Calculated properties

| compound | symmetry | system | theory | remark | result |
|---|---|---|---|---|---|
| Ru6Ag6CuNi3 | Fmm2 | +4.5% shear strain between [001] and [100] | DFT (PBEsol) | - | density of states N(E) averaged over approximately EF ± 0.4 eV 1.042 states/eV per atom; elastic strain energy 4.929 meV per atom; σ_shear 2.480 GPa |
| VRu2Ga | P4/mmm, tetragonal | - | TPSS | - | density of states N(E) averaged over approximately EF ± 0.4 eV 0.511 states/eV per atom |
| Ba2CuFeO3S | P4/nmm, tetragonal | -2.4% biaxial strain in the (100) plane | r2SCAN meta-GGA | - | density of states N(E) averaged over approximately EF ± 0.4 eV 0.143 states/eV per atom; spin polarization near EF -31.69 %; highest spin moment of any atom 3.978 μ_B; elastic strain energy 9.227 meV per atom; average in-plane normal stress (+ tensile, − compressive) -3.658 GPa |
| MnAu2Al | Pmmm, orthorhombic | - | PBEsol+SOC | - | density of states N(E) averaged over approximately EF ± 0.4 eV 0.484 states/eV per atom; highest spin moment of any atom 3.635 μ_B; highest atom-resolved orbital moment mL in absolute value 0.018 μ_B |
| Nb4CoPtAl6 | P-3m1, trigonal | - | LAK | - | density of states N(E) averaged over approximately EF ± 0.4 eV 0.534 states/eV per atom |
| ordered Hf2.5Ti1.5Mo3 | Pm, monoclinic | - | DFT (PBEsol) | - | density of states N(E) averaged over approximately EF ± 0.4 eV 1.323 states/eV per atom |
| RuAuNi4Si6 | Pmm2, orthorhombic | - | r2SCAN meta-GGA | - | density of states N(E) averaged over approximately EF ± 0.4 eV 0.279 states/eV per atom; Hill shear modulus 80.48 GPa; Young's modulus (Voigt–Reuss–Hill average) 209.6 GPa; Poisson's ratio νH in the Hill approximation 0.302; longitudinal sound velocity vl (polycrystalline) 6.040 km s⁻¹; transverse elastic wave velocity in the polycrystal 3.215 km s⁻¹ |
| Lu2Br5 | P2_1/m, monoclinic | +1.5% uniaxial strain along [010] | rev-vdW-DF2 | doubtful: the average over energy may be far from the value at the Fermi level itself, and can even change the other way | density of states N(E) averaged over approximately EF ± 0.4 eV 0.369 states/eV per atom |